First-principles data

At the OFR2 level, the (100) surface of PtZn3 in Pmmn (6.5 Å film) shows an electronic density of states near the Fermi level (within about 0.2 eV) of 0.363 states/eV per atom.